Calculated properties

## TiSnTe4 (No. 74)
GGA-PBEsol results
density ρ: 6.369 g/cm³
nearest-neighbor distance averaged over all atoms: 2.791 Å
lattice parameter a: 7.580 Å
cell length b: 8.085 Å
c-axis lattice parameter: 11.52 Å
average of the 3 shortest interatomic distances from the Te site: 2.860 Å

## Mg2Zn3O5 (R3m)
GGA-PBE results
density ρ: 4.381 g/cm³
nearest-neighbor distance averaged over all atoms: 1.995 Å
lattice parameter a: 3.276 Å
c-axis lattice parameter: 39.72 Å
average of the 4 shortest interatomic distances from the O site: 2.000 Å

## cubic tin(II) telluride
GGA-PBE results
density ρ: 6.204 g/cm³
nearest-neighbor distance averaged over all atoms: 3.206 Å
lattice parameter a: 6.413 Å
average of the 6 shortest interatomic distances from the Sn site: 3.206 Å
experimental value: density = 6.45 g/cm³ (cubic), a = 6.313 Å (fcc, 298 K)

## Sc6GaN7 (R-3m)
GGA-PBE results
density ρ: 4.622 g/cm³
nearest-neighbor distance averaged over all atoms: 2.235 Å
lattice parameter a: 3.176 Å
c-axis lattice parameter: 53.98 Å
average of the 6 shortest interatomic distances from the Ga site: 2.190 Å